{"formula": "wurtzite gallium(III) nitride", "case": "Mn_Ga–N_i center, charge +1, spin 2, about Cs symmetry, nucleus: Ga with 4 N at 1.90 to 2.01 Å, 3.44 Å from the atom with the most spin, mean of 2 alike", "xc": "DFT-HSE06", "remark": "a state with opposed spins is lower; not HSE06's ground state", "nuclear quadrupole coupling constant (NQCC) of gallium-69 [MHz]": 51.7, "electric field gradient asymmetry parameter": 0.21, "spin-up minus spin-down electron count in the atom's Voronoi cell [electrons]": 0.030, "integrated s spin density inside the atomic PAW sphere [electrons]": 0.005, "N_p↑ − N_p↓ in the atom's PAW sphere [electrons]": 0.028, "d-orbital spin population in the atom's PAW sphere [electrons]": 0.008}
{"formula": "β-Ga2O3", "sg": "C2/m", "case": "Be on Ga's site, charge 0, spin 1/2, on the Ga site with 4 O at a mean 1.84 Å, about Cs symmetry, nucleus: Ga with 6 O at 1.94 to 2.09 Å, 4.19 Å from the atom with the most spin, mean of 2 alike", "xc": "DD-PBE0 on HSE06 geometries", "nuclear quadrupole coupling constant (NQCC) of gallium-69 [MHz]": 9.50, "spin-up minus spin-down electron count in the atom's Voronoi cell [electrons]": 0.000}